{"compound": "SrMg2Pb", "space_group": "#123", "method": "PBEsol", "remark": "without LO-TO splitting", "highest Γ-point phonon frequency [cm⁻¹]": 194}
{"compound": "Mn6Ni8Au8Si7", "space_group": "Fm-3m", "method": "PBE", "highest spin moment of any atom [μB]": 3.740}
{"compound": "WNbTe4", "system": "2D form", "method": "LDA", "vacuum work function [eV]": 5.1}
{"compound": "HfWC", "space_group": "#156", "method": "PET-OMAD-S (machine-learned potential)", "lowest zone-center optical phonon frequency (negative if imaginary) [cm⁻¹]": 113.3}